[PET-MAD-S 1.6 (machine-learned potential)] Y3PtAl3Si2 (P-62m), neutral Y interstitial, 27-atom cell, from the pure elements: formation energy E_f = 5.9 eV
[r2SCAN] PbFeSr2O6 (P21/c), neutral H in an interstitial position, 40-atom cell, from the pure elements (remark: not the ground state): formation energy E_f = -0.7 eV